{"formula": "copper (Cu)", "sg": "Fm-3m, no. 225", "case": "hafnium replacing copper at the pure edge (1/2)⟨110⟩ dislocation, Burgers vector 1/2⟨110⟩, line along ⟨112⟩, glide plane (111), one defect per 8.7 Å of line", "xc": "PBEsol", "distance from Hf to its nearest atom (in the bulk) [Å]": 2.6, "Löwdin charge of Hf (in the bulk) [e]": -0.68}
{"formula": "iridium (Ir)", "sg": "Fm-3m, no. 225", "case": "substitutional Hf on the Ir site at the 1/2⟨110⟩ 60° dislocation, Burgers vector 1/2⟨110⟩, line along ⟨110⟩, glide plane (111), one defect per 8.1 Å of line", "xc": "PBEsol", "distance from Hf to its nearest atom (in the bulk) [Å]": 2.7, "Löwdin charge of Hf (in the bulk) [e]": -0.12}
{"formula": "molybdenum (Mo)", "sg": "Im-3m, no. 229", "case": "hafnium replacing molybdenum at the pure edge (1/2)⟨111⟩ dislocation, Burgers vector 1/2⟨111⟩, line along ⟨112⟩, glide plane (110), one defect per 7.7 Å of line", "xc": "PBEsol", "distance from Hf to its nearest atom (at the core) [Å]": 2.76, "Löwdin charge of Hf (at the core) [e]": -0.04, "distance of its best site from the core's centre [Å]": 1.7, "excess Voronoi volume of its best site in the clean core [%]": 15.5}